beta-Si3N4, C_Si-Hf_Si, charge +1, C1 symmetry, local vibrational mode: the 2nd highest of 3; RPBE at r2SCAN's lattice; harmonic wavenumber ν̃: 1290 cm-1
otherwise H-saturated Si(110) surface, band of the rock of SiH3 bonded to Si (2 modes per cell) at the reacting site after the step Si2H6(g) → Si2H5* + H* (at two bonded surface atoms (bare Si and bare Si)), 1.3 nm² cell; rev-vdW-DF2 (remark: the product may have lower forms); intensity-weighted ⟨ν̃_harm⟩: 494 cm-1
wurtzite GaN [P63mc, No. 186], Mg_Ga-H_i, charge 0, Cs symmetry, local vibrational mode: the 4th highest of 4, mostly of atoms other than the defect's H, in a phonon gap; r2SCAN meta-GGA (remark: its lab check passed, but had no case like this); harmonic wavenumber ν̃: 428 cm-1; harmonic LVM frequency ω after D-for-H substitution at the defect: 418 cm-1; harmonic frequency ω with nitrogen-15 substituted for one nitrogen-14 atom at a distance of 1.03 Å from the defect's hydrogen: 418 cm-1
α-cristobalite SiO2(101) with 4.9 single silanols per nm², band of the torsion of OH bonded to Si (the 3rd highest in wavenumber of 3 such; one mode per cell) at the reacting site after the step O-H* + SiMe2(NMe2)2 → O-SiMe(NMe2)2* + CH4, 1.6 nm² cell; DFT (PBEsol) (remark: such values missed their lab check in r2SCAN+rVV10; the product may have lower forms; less sure, as it couples to atoms that were held); band position (harmonic approximation): 696 cm-1
hydroxylated monoclinic HfO2(-111) with terminal and bridging OH densities of 2.3 and 2.3 nm⁻² respectively, band of the O-H stretch of OH bonded to Hf (2 modes per cell) at the reacting site before the step Mo(CO)6 → Mo(CO)5* + CO, 1.3 nm² cell; DFT (PBEsol) (remark: such values missed their lab check in r2SCAN+rVV10); intensity-weighted ⟨ν̃_harm⟩: 3704 cm-1
ordered Hf0.5Zr0.5O2 [Pc, No. 7], C_O-Mg_Hf, polar orthorhombic phase, Hf and Zr in alternate (001) planes, charge +2, at a 3-fold site of O, C1 symmetry, local vibrational mode: the 3rd highest of 3; PBEsol at r2SCAN's lattice (remark: its lab check passed, but had no case like this; may lie within the host's longitudinal optical band); harmonic wavenumber ν̃: 783 cm-1
gaseous ReBr2⁺, quintet, cation of: rhenium dibromide; ωB97X-D3(BJ); harmonic frequency ω_1 (of 3 modes, lowest first): 60 cm-1; harmonic frequency ω_2 (of 3 modes, lowest first): 314 cm-1; harmonic frequency ω_3 (of 3 modes, lowest first): 342 cm-1
θ-Al2O3 [C2/m, No. 12], N_O-Vac_Al, charge +3, at a 3-fold site of O, Cs symmetry, local vibrational mode: the highest of 2; RPBE at r2SCAN's lattice (remark: its lab check passed, but had no case like this); harmonic wavenumber ν̃: 1086 cm-1
monoclinic ZrO2 [P21/c, No. 14], Si_Zr-O_i, charge 0, at a 3-fold site of O, C1 symmetry, local vibrational mode: the highest of 2, mainly a stretch of O-O; r2SCAN meta-GGA (remark: its lab check passed, but had no case like this; the structure may be metastable in r2SCAN); harmonic wavenumber ν̃: 960 cm-1; harmonic vibrational frequency with ¹⁸O substituted for ¹⁶O at the defect O atom: 933 cm-1; harmonic LVM frequency (¹⁸O instead of ¹⁶O on one atom 1.45 Å away from the defect oxygen): 940 cm-1
4H-SiC, B_Si-C_i, 4H polytype, charge +1, Cs symmetry, local vibrational mode: the 3rd highest of 5; PBEsol at r2SCAN's lattice; harmonic wavenumber ν̃: 1083 cm-1
In2O3(111) (bixbyite, hydroxylated, 3.4 bridging OH/nm²), band of the antisymmetric C-H stretch of CH3 bonded to Si (6 modes per cell) at the reacting site after the step O-H* + SiMe3(NMe2) → O-SiMe3* + HNMe2, 1.8 nm² cell; DFT (PBEsol) (remark: such values missed their lab check in r2SCAN+rVV10; the product may have lower forms); intensity-weighted ⟨ν̃_harm⟩: 3020 cm-1
InGaZnO4 [P2/m, No. 10], Si_Ga-Vac_Ga, Ga and Zn ordered in rows, charge -2, C1 symmetry, local vibrational mode: the 3rd highest of 4, mostly of atoms other than the defect's Si; RPBE at r2SCAN's lattice (remark: its lab check passed, but had no case like this); harmonic wavenumber ν̃: 789 cm-1
gaseous ZnFCl⁻, doublet, anion of: chlorofluorozinc; ωB97X-D3(BJ); harmonic frequency ω_1 (of 3 modes, lowest first): 124 cm-1; harmonic frequency ω_2 (of 3 modes, lowest first): 280 cm-1; harmonic frequency ω_3 (of 3 modes, lowest first): 486 cm-1
gaseous Al(NH2), name: amidoaluminium; ωB97X-D3(BJ); harmonic frequency ω_1 (of 6 modes, lowest first): 427 cm-1; harmonic frequency ω_2 (of 6 modes, lowest first): 464 cm-1; harmonic frequency ω_3 (of 6 modes, lowest first): 755 cm-1; harmonic frequency ω_4 (of 6 modes, lowest first): 1560 cm-1; harmonic frequency ω_5 (of 6 modes, lowest first): 3561 cm-1; harmonic frequency ω_6 (of 6 modes, lowest first): 3650 cm-1
zinc-blende CdTe [F-43m], As on Te's site next to interstitial H, charge 0, C3v symmetry, local vibrational mode: the highest of 3, mainly a stretch of As-H; r2SCAN meta-GGA; harmonic wavenumber ν̃: 2067 cm-1; harmonic vibrational frequency (64-site supercell, single k-point): 2078 cm-1; harmonic LVM frequency ω after D-for-H substitution at the defect: 1470 cm-1
gaseous SnHCl, name: chlorohydridotin; ωB97X-D3(BJ); harmonic frequency ω_1 (of 3 modes, lowest first): 362 cm-1; harmonic frequency ω_2 (of 3 modes, lowest first): 618 cm-1; harmonic frequency ω_3 (of 3 modes, lowest first): 1769 cm-1
H-covered Ge(001)-2×1, band of the bend of H bonded to two Ge (mixed with the bend of GeH bonded to two Ge; the lower in wavenumber of 2 such; one mode per cell) at the reacting site after the step H* + H* → H2(g) (with both atoms from the first of two neighbouring top atoms that aren't dimerised (GeH-H and GeH-H); each site atom also has an outer H), 2.6 nm² cell; rev-vdW-DF2 (remark: the product may have lower forms); band position (harmonic approximation): 501 cm-1
gaseous NiF(OH)⁺, quartet, cation of: fluoro(hydroxo)nickel; ωB97X-D3(BJ); harmonic frequency ω_1 (of 6 modes, lowest first): 106 cm-1; harmonic frequency ω_2 (of 6 modes, lowest first): 276 cm-1; harmonic frequency ω_3 (of 6 modes, lowest first): 278 cm-1; harmonic frequency ω_4 (of 6 modes, lowest first): 498 cm-1; harmonic frequency ω_5 (of 6 modes, lowest first): 836 cm-1; harmonic frequency ω_6 (of 6 modes, lowest first): 3702 cm-1
AlN(0001) slab with its topmost Al atoms present as 75% Al–NH2 and 25% Al–NH3, band of the antisymmetric N-H stretch of weakly hydrogen-bonded NH2 bonded to Al (6 modes per cell), 1.0 nm² cell; r2SCAN+rVV10 (remark: the slab has an unscreened polarization field); intensity-weighted ⟨ν̃_harm⟩: 3581 cm-1; ω_harm (D in place of H): 2637 cm-1
CuAu-type In0.5Ga0.5As, H_i, In and Ga in alternate (001) planes (the real alloy is mostly random), charge +1, Cs symmetry, local vibrational mode: the highest of 3, mainly a stretch of As-H; HSE06 at r2SCAN's lattice (remark: rough, as the stretch pulls hard on its neighbours); harmonic vibrational frequency (64-site supercell, single k-point): 2065 cm-1
gaseous SiBrI⁻, doublet, anion of: bromoiodosilylene; ωB97X-D3(BJ); harmonic frequency ω_1 (of 3 modes, lowest first): 86 cm-1; harmonic frequency ω_2 (of 3 modes, lowest first): 286 cm-1; harmonic frequency ω_3 (of 3 modes, lowest first): 330 cm-1
2H-MoS2 [P63/mmc, No. 194], H_i, 2H polytype, at the measured lattice, charge +1, C3v symmetry, local vibrational mode: the highest of 2, mainly a stretch of S-H; RPBE; harmonic wavenumber ν̃: 2377 cm-1
gaseous NbF3⁺, doublet, cation of: niobium trifluoride; ωB97X-D3(BJ); harmonic frequency ω_1 (of 6 modes, lowest first): 91 cm-1; harmonic frequency ω_2 (of 6 modes, lowest first): 180 cm-1; harmonic frequency ω_3 (of 6 modes, lowest first): 185 cm-1; harmonic frequency ω_4 (of 6 modes, lowest first): 783 cm-1; harmonic frequency ω_5 (of 6 modes, lowest first): 810 cm-1; harmonic frequency ω_6 (of 6 modes, lowest first): 810 cm-1
zinc-blende Si0.5Ge0.5, H_i-H_i, an ordered alloy, charge 0, C2v symmetry, local vibrational mode: the highest of 4, mainly a stretch of H-H; PBEsol at r2SCAN's lattice; harmonic vibrational frequency (64-site supercell, single k-point): 3533 cm-1
gaseous SFBr⁺, doublet, cation of: bromofluorosulfur; ωB97X-D3(BJ); harmonic frequency ω_1 (of 3 modes, lowest first): 275 cm-1; harmonic frequency ω_2 (of 3 modes, lowest first): 542 cm-1; harmonic frequency ω_3 (of 3 modes, lowest first): 938 cm-1
wurtzite ZnO [P63mc], vacancy of Zn next to interstitial H, charge -1, Cs symmetry, local vibrational mode: the 2nd highest of 5 found about its light atoms, a bend or wag of H across its bond to O; HSE06 at r2SCAN's lattice (remark: further local modes may be missing); harmonic wavenumber ν̃: 895 cm-1
gaseous SbBr3⁺, doublet, cation of: antimony tribromide; ωB97X-D3(BJ); harmonic frequency ω_1 (of 6 modes, lowest first): 74 cm-1; harmonic frequency ω_2 (of 6 modes, lowest first): 75 cm-1; harmonic frequency ω_3 (of 6 modes, lowest first): 97 cm-1; harmonic frequency ω_4 (of 6 modes, lowest first): 266 cm-1; harmonic frequency ω_5 (of 6 modes, lowest first): 310 cm-1; harmonic frequency ω_6 (of 6 modes, lowest first): 310 cm-1